Crystal	System	Method	Remark	Result
gaseous WCl2Br2	name: dibromodichlorotungsten	binary-encounter-Bethe (BEB) theory on G0W0 levels//ωB97X-D3(BJ)	not checked against measurements	peak electron-impact TICS 20.4 Å²; electron ionization (EI) cross-section peak energy 65 eV
gaseous Se(NH2)2	name: diamidoselenium	binary-encounter-Bethe (BEB) theory on Hartree-Fock orbitals with an ωB97M-V threshold	this method missed its lab check	peak electron-impact TICS 9.12 Å²